LaYPTe [R3m] / r²SCAN+rVV10 / formation energy: -1.79 eV/atom
PbCeI6 [C2/c] / r²SCAN+rVV10 / formation energy: -1.07 eV/atom